Heusler MnCo2Si (space group Fm-3m), As substituting for Mn, 1 in 8 / DFT-PBEsol / substitution energy 1.2 eV
TaMoN (space group P4/nmm), Cl substituting for N, 1 in 8 / DFT (r2SCAN) / substitution energy 5.5 eV